With HSE06, we obtain for LuCo (Pm-3m) (remark: doubtful: a missing or small moment may come from starting with too little spin, or none) a net moment of 0.0 μB/atom.

With r2SCAN, we obtain for YbIn2O4 (C2/m) (+3% shear strain between [0001] and [1-100]) a mean distance to the nearest neighbour of 2.084 Å, a shortest distance from O to its first shell of neighbours of 1.988 Å and a longest distance from O to its first shell of neighbours of 2.304 Å.